{"compound": "hexagonal C1 Co1 N2", "space_group": "P63/mmc", "method": "DFT-PBEsol", "volume [Å³ per atom]": 9}
{"compound": "orthorhombic As5 Ga6 P1", "space_group": "C222", "method": "DFT (LDA)", "electron effective mass [electron masses]": 0.04}
{"compound": "Ta3NbCo4Ge4", "space_group": "P-43m", "system": "+1% uniaxial strain along [110]", "method": "DFT-r2SCAN", "volume [Å³ per atom]": 15}
{"compound": "monoclinic Al1 In1 N4 Sc2", "space_group": "Pm", "method": "DFT (LDA)", "remark": "doubtful", "hole mass (harmonic mean over directions) [m_e]": 1.060}
{"compound": "Ti3Mn2Fe", "space_group": "P4/mmm", "method": "DFT (LDA)", "magnetic moment [μB per atom]": 0.0}
{"compound": "rhombohedral In1 O3 Sb1", "space_group": "R3m", "system": "at 1.5 GPa", "method": "r2SCAN+D3(BJ)-ATM+SOC", "theoretical band gap [eV]": 3.7}
{"compound": "Au2PdZn", "space_group": "P4/mmm", "method": "MACE-MPA-0 (machine-learned potential)", "shear modulus (Hill average) [GPa]": 24.03, "Young's modulus (Hill average) [GPa]": 67.84, "elastic constant C11 [GPa]": 136.6, "elastic constant C12 [GPa]": 115.8, "elastic constant C13 [GPa]": 129.9, "elastic constant C33 [GPa]": 146.7}
{"compound": "RbLiZnF6", "space_group": "P312", "system": "+0.75% uniaxial strain along [0001]", "method": "DFT-PBEsol", "energy relative to the unstrained cell [meV/atom]": 0.065, "uniaxial stress, positive in tension [GPa]": 0.208}